Calculated properties

| formula | space group | case | theory | remark | result |
|---|---|---|---|---|---|
| monoclinic hafnium(IV) oxide | - | Mg_Hf, 1 of 8 replaced | DFT-r2SCAN | - | lattice constant a 5.197 Å; lattice constant b 5.129 Å; lattice constant c 5.247 Å; mean distance from the doped site to its 7 nearest neighbours 2.176 Å; change in volume per atom -0.445 % |
| tetragonal Hf5Te4 | I4/m | Ag_Hf (13-fold site), 1 of 15 replaced | r2SCAN+SOC | doubtful: it includes the strain energy of another functional's geometry | substitution energy 1.52 eV |
| rhombohedral Mg2Cd3S4Te | R3m | neutral Mg_i, 40-site supercell | DFT-r2SCAN | - | theoretical widest gap near the Fermi level 1.698 eV; theoretical gap between filled and empty levels 0.000 eV |
| orthorhombic Co2Pt | Pnma | - | DFT-r2SCAN | - | net moment 1.42 μB per atom |
| tetragonal PtAuAgZn | P4mm | (110)-oriented surface, 8.1 Å thick | HSEsol+SOC | - | theoretical band gap 0.00 eV |
| TaRu3IrCo3 | P-4m2 | neutral Ta-on-Co antisite (next to 2 Co, 2 Ir, 6 Ru and 2 Ta), 32-atom cell, from the pure elements | DFT-PBEsol | - | defect formation energy -0.17 eV |
| GeAsSe | - | Te_As in a sheet, 1 of 12 replaced | DFT-r2SCAN | - | lattice constant a 3.892 Å; lattice constant b 6.877 Å; height between the outermost atoms 3.478 Å; mean distance from the doped site to its 3 nearest neighbours 2.702 Å; change in area per atom 0.277 % |
| trigonal HfMoCN | P31m | - | vdW-DF-cx | - | density of states within about 0.4 eV of the Fermi level 0.433 states/eV per atom |
| hexagonal WMo2Se2Te4 | P-6m2 | Sb_W, 1 of 4 replaced | optB88-vdW | doubtful: it includes the strain energy of another functional's geometry | substitution energy 2.77 eV |
| monoclinic Ag2CdP2S6 | C2/c | sheet, number of layers: 1 | rVV10 | - | energy of formation -0.32 eV per atom |
| orthorhombic Ti2TaAl3 | Cmmm | - | DFT-r2SCAN | - | density of states within about 0.4 eV of the Fermi level 0.610 states/eV per atom |
| cadmium silicon diphosphide chalcopyrite | - | Ru_Cd, 1 of 8 replaced | DFT-HSE06 | doubtful: it includes the strain energy of another functional's geometry | substitution energy 1.50 eV |